Calculated properties

4H-silicon carbide (space group No. 186), complex formed by a carbon interstitial and silicon-site arsenic, 4H polytype, charge 0, spin 1/2, on the hexagonal site of Si, about Cs symmetry, nucleus: As with 4 C at 1.77 to 1.93 Å, part of the defect, 1.77 Å from the atom with the most spin / HSE06 (remark: the isotropic part lacks core polarization; in a test radical the isotropic part was over 25% off the all-electron value) / ⁷⁵As isotropic hyperfine coupling constant a$_{iso}$ -64.5 MHz / ⁷⁵As anisotropic hyperfine constant b (A∥ = a + 2b) -4.95 MHz
GaAs (gallium arsenide), complex formed by hydrogen in an interstitial position and a vacant gallium site, charge 0, spin 1, about Cs symmetry, nucleus: As with 4 Ga at 2.45 to 2.47 Å, 4.06 Å from the atom with the most spin, mean of 2 alike / PBEsol on HSE06 geometries (remark: the ground state is unsure; not a gapped ground state in this method; the isotropic part lacks core polarization; in a test radical the isotropic part was over 25% off the all-electron value) / ⁷⁵As isotropic hyperfine coupling constant a$_{iso}$ 7.07 MHz / ⁷⁵As anisotropic hyperfine constant b (A∥ = a + 2b) 8.19 MHz
alpha-quartz SiO2 (space group P3221), As on Si's site next to a vacancy of Si, charge 0, spin 1/2, about C1 symmetry, nucleus: As with 4 O at 1.60 to 1.73 Å, part of the defect, 3.85 Å from the atom with the most spin / HSE06 (remark: the isotropic part lacks core polarization; in a test radical the isotropic part was over 25% off the all-electron value) / ⁷⁵As isotropic hyperfine coupling constant a$_{iso}$ -0.50 MHz / ⁷⁵As anisotropic hyperfine constant b (A∥ = a + 2b) 0.23 MHz
β-silicon nitride, silicon-site arsenic, charge -2, spin 1/2, about C1 symmetry, nucleus: As with 2 N at 1.88 to 1.91 Å, part of the defect and with the most spin / PBEsol on HSE06 geometries (remark: this charge is never the stable one; the isotropic part lacks core polarization; in a test radical the isotropic part was over 25% off the all-electron value) / ⁷⁵As isotropic hyperfine coupling constant a$_{iso}$ 60.1 MHz / ⁷⁵As anisotropic hyperfine constant b (A∥ = a + 2b) 223 MHz